Q: What does r2SCAN+rVV10 give for a surface Ge atom (bonded to 3 Ge, and to N of the adsorbate; 0.4 Å below the adsorbate-free surface's top heavy atom) beside the adsorbed product of the step SiH2(NEt2)2 → SiH2(NEt2)* + NEt2* on pristine p(2×2)-reconstructed Ge(100) with buckled dimers (at a coverage of 0.78/nm²) (remark: the product may have lower forms)?
A: The smallest bond length d(Ge–Ge) is 2.46 Å, the largest bonded Ge–Ge distance is 2.50 Å and the surface–adsorbate Ge–N bond length is 1.87 Å.

Q: What does PBEsol on HSE06 geometries give for the boron-scandium pair (B(Ga)–Sc(Ga)) in gallium nitride (charge +1, spin 1/2, about Cs symmetry, nucleus: Ga with 4 N at 1.94 to 1.95 Å, 3.49 Å from the atom with the most spin)?
A: The ⁶⁹Ga quadrupole coupling constant is 1.63 MHz and the Voronoi spin population of the atom is -0.001 electrons.

Q: What does r2SCAN meta-GGA give for the tungsten-zinc pair (W(In)–Zn(Ga)) in IGZO [P2/m] (ordered-cation cell, In site, coordination number 6 (O), d_avg = 2.19 Å, M = 0 μB (q = +2), M = 1 μB (q = +1)) (remark: such barriers missed their lab check, and real ones can be far lower)?
A: The classical hole trapping barrier from configuration-coordinate potential energy curves, defect charge +1 before capture is 0.23 eV.

Q: What does ωB97M-V/SMD//B3LYP-D4 give for the aqueous cleavage of the Si-N bond of Si(OSiH3)2(NH2)-NHSiH3 (a cluster model of silicon oxynitride) by H3PO4 with H3O⁺ (3 further explicit waters, etchant at 1 mol/L, its parts already together, associative path) (remark: this method missed its lab check)?
A: The ΔEel(separated reactants → product complex) is -135.9 kJ mol⁻¹.

Q: What does transition-state theory with Eckart tunneling on PW6B95-D3(BJ)//ωB97X-D3(BJ) give for the gas-phase reaction Hf(MeCp)2(CH3)2 + SiH(NH2)3 → HfH(MeCp)(CH3)2 + Si(NH2)3(cyclo[C(CH3)CHCHCHCH]) (second reactant: a molecular model of a hydride on nitride; surface modeled: silicon nitride) (remark: not checked against measurements; another of the model's groups binds in the highest saddle, which may lie too low)?
A: The log10 of the bimolecular rate constant in cm³/(molecule·s) at 100 °C (high-pressure limit) is -38.7, the log10 of the bimolecular rate constant in cm³/(molecule·s) at 200 °C (high-pressure limit) is -34.2, the log10 of the bimolecular rate constant in cm³/(molecule·s) at 300 °C (high-pressure limit) is -31.2 and the log10 of the bimolecular rate constant in cm³/(molecule·s) at 400 °C (high-pressure limit) is -29.1.

Q: What does r2SCAN+rVV10//rev-vdW-DF2 give for O transfer from IrO(chd)* to the Ir(100) surface, forming Ir(chd)* (chd: 1,3-cyclohexadiene) (remark: the same calculation in rev-vdW-DF2 missed its lab check)?
A: The barrier height from the adsorbed reactant to the transition state is 0.62 eV.

Q: What does r2SCAN ΔSCF on r2SCAN+rVV10 geometries give for a W atom (in F4W; bonded to 4 F, and to 2 O of the surface) of the adsorbed product of the step WF5* → WF4* + F* (earlier: WF6 dissociates at its bond to F) on clean (-111) face of ZrO2 in the monoclinic phase (at a coverage of 0.75/nm²) (remark: not checked against measurements; the product may have lower forms; less sure for a transition metal in a compound)?
A: The W 4f7/2 binding-energy shift excluding final-state relaxation, relative to W coordinated to 6 F in gaseous WF6 is -2.58 eV.

Task: estimate the r2SCAN molecular dynamics result for the recoil ejection of AlF from the surface of α-Al2O3 (0001) surface after substituting 2 F for O at 5.1 per square nanometre, starting from the bare surface (collective outward surface-normal kick of AlF, 2 Al-O and 2 Al-F substrate bonds, Al 1.15 Å below the highest atom, 1.37 nm² cell, 0 K) (remark: not checked against measurements; may be off, as the trajectory didn't conserve energy well).
Answer: estimated outward kinetic energy Ek retained by AlF3 after ejection by a recoil of 7.644 eV 0.07 eV

Task: estimate the HISS result for a silicon atom occupying an yttrium lattice site (Si(Y)) in cubic yttrium oxide (on Y bonded to 6 O at 2.28 Å on average, magnetization 0 μB per cell at charge -1 and 1 μB per cell at charge -2, not the lowest-energy form at charge -1) (remark: it has rearranged away from the named sites; such values missed their lab check).
Answer: vertical photoionisation energy for electron release from charge state -2 2.09 eV

Task: estimate the HSE06 hybrid DFT result for a platinum atom occupying a silicon lattice site (Pt(Si)) in 4H-silicon carbide [P6_3mc] (4H polytype, charge -1, spin 3/2, on the hexagonal site of Si, about C3v symmetry, nucleus: C with 4 Si at 1.87 to 1.89 Å, 4.77 Å from the atom with the most spin, mean of 9 alike).
Answer: ¹³C Fermi contact term a 5.82 MHz, ¹³C anisotropic hyperfine parameter b (A∥ = a + 2b) 1.02 MHz, Voronoi spin population of the atom 0.026 electrons, net s-electron spin within the atom's projector augmented-wave sphere 0.003 electrons and p-orbital spin population in the atom's PAW sphere 0.015 electrons

Task: estimate the DFT (PBEsol) result for perovskite CaTiO3 with 2 K for Ca and 1 O vacancy in 8 formula units (lowest arrangement found, stress-free, space group Pm, pseudocubic axes a ≤ b ≤ c) (remark: not checked against measurements; the perovskite cell's tilts and polarity may come from its cation order; the cell is polar, so this may be a frozen ferroelectric's response; includes local shifts around the defects).
Answer: polarization estimated from nominal ionic charges 14.3 μC/cm2

Task: estimate the PBEsol on HSE06 geometries result for the magnesium-zinc pair (Mg(In)–Zn(In)) in bixbyite indium oxide (charge -1, spin 1/2, on the In site with 6 O at a mean 2.18 Å and the In site with 6 O at a mean 2.19 Å, about C1 symmetry, nucleus: In with 6 O at 2.13 to 2.25 Å, 4.8 Å from the atom with the most spin) (remark: this charge is never the stable one; the isotropic part lacks core polarization).
Answer: A_iso(¹¹⁵In) -37.6 MHz and axial hyperfine parameter b for indium-115 (with A∥ = a + 2b) 2.35 MHz